First-principles data

## Ba2AuI3 (0 0 1) (P2_1/m)
r²SCAN+rVV10 results
surface energy: 0.35 J/m2

## ZrTa2 (P-3m1)
DFT-r2SCAN results
formation energy: 0.12 eV/atom

## tetragonal ZrH2 (2 1 3)
DFT-r2SCAN results
work function: 3.30 eV

## CrFeSn4 (I422)
DFT-r2SCAN results
density: 8.01 g/cm³
energy above competing phases: 130 meV/atom
cohesive energy: 3.40 eV/atom
states at Fermi level: 0.47 per eV per atom

## Zn4PSeSCl (I-4)
derived from HSE06, and from the study of doping limits (r²SCAN, against HSE06's band edges) results
span between the two doping limits: 0.53 eV

## Ni3CrO4(SO4)2 (P-1)
r²SCAN+rVV10 results
volume: 10.7 Å³/atom

## InGa6Al5O18 (P3)
DFT-r2SCAN results
shear modulus: 115 GPa
Young's modulus: 296 GPa

## Cd2GeAs4 (Pnma)
DFT-r2SCAN results
formation energy: -0.15 eV/atom

## Zr3Ru3SiP2 (11-20) (P-62m)
DFT-r2SCAN results
surface energy: 2.37 J/m2

## Ti7Ir2C6 (R-3m)
DFT-r2SCAN results
calculated band gap: 0.00 eV

## FeOsIrGe (F-43m), (110) surface
DFT-r2SCAN results
surface energy: 1.67 J/m2

## CsPd2Rh2O8 (Cmcm)
DFT-r2SCAN results
density: 4.93 g/cm³
energy above competing phases: -1 meV/atom
cohesive energy: 4.15 eV/atom
states at Fermi level: 0.16 per eV per atom

## Ba8Bi5Mg3O24 (Pm-3m)
DFT-r2SCAN results
shear modulus: 73 GPa
Young's modulus: 180 GPa

## W3TeSe5 (0 1 1) (Cm)
r²SCAN+rVV10 results
surface energy: 0.91 J/m2

## Sc3In(SH)4S4 (P3m1)
DFT-r2SCAN results
magnetic moment: 0.00 μB/atom

## MgCuGa2 (0 0 1) (Pnma)
DFT-r2SCAN results
work function: 4.01 eV

## Sr3PbSe4 (I-43m)
r²SCAN+rVV10 results
magnetic moment: 0.00 μB/atom

## Nb2B2As (Pmmn)
DFT-r2SCAN results
volume: 13.4 Å³/atom

## ZnAs2O4 (P4_2/mbc)
a calculation of effective masses (r²SCAN on HSE06's structure, without spin-orbit coupling) results
density-of-states mass of the electrons: 1.07 mₑ
density-of-states mass of the holes: 3.59 mₑ
mean hole mass: 1.80 mₑ
electrons' least distance to the next band, among the states near their edge: 0.22 eV
electron mass in the lightest direction: 0.76 mₑ
electron mass in the heaviest direction: 1.35 mₑ

## MgZnSnIrSbO8 (P21)
DFT-HSE06 results
calculated least direct gap: 2.47 eV
density: 6.99 g/cm³
energy above competing phases: 55 meV/atom

## NaRuO4 (I4_1/a)
DFT-r2SCAN results
shear modulus: 18 GPa
Young's modulus: 45 GPa

## Sr5Te2S3 (R-3m), neutral S vacancy, under sulfur-rich conditions
r²SCAN+rVV10 results
formation energy: 5.36 eV

## Rb3Sc3Te2Se4 (P-3m1)
r²SCAN+rVV10 results
formation energy: -1.71 eV/atom

## NaLa2FeO6 (P2_1/c), neutral O vacancy
r²SCAN+rVV10 results
change of the net moment by a vacancy: 1.79 μB

## CoAl2O4 (P4_122)
r²SCAN+U+rVV10 results
shear modulus: 115 GPa
Young's modulus: 295 GPa
experiment: CoAl2O4 (Fd-3m): Young's modulus 285 GPa (ceramic, 298 K, extrapolated to zero porosity)

## Mo3Te3I (R-3)
DFT-r2SCAN results
volume: 27.2 Å³/atom

## MgAl2SnN4 (Pc), (210) surface
DFT-r2SCAN results
remark: may be polar
surface energy: 2.07 J/m2

## W14O41(O2) (P-1)
DFT-HSE06 results
calculated least direct gap: 1.56 eV

## PdZr8P4Se8 (R-3m)
DFT-r2SCAN results
magnetic moment: 0.00 μB/atom

## K2CuAlAs2 (0 1 0) (Ibam)
r²SCAN+rVV10 results
semilocal ionisation energy: 1.50 eV
semilocal electron affinity: 0.50 eV

## LiAsO3 (C2/c)
HSEsol results
calculated least direct gap: 5.61 eV
calculated band gap with spin-orbit coupling: 5.47 eV
density: 3.77 g/cm³
energy above competing phases: 58 meV/atom
experiment: density 3.66 g/cm³ (single crystal, pycnometry)

## In2Ti4V2N5 (P-3m1)
DFT-r2SCAN results
magnetic moment: 0.00 μB/atom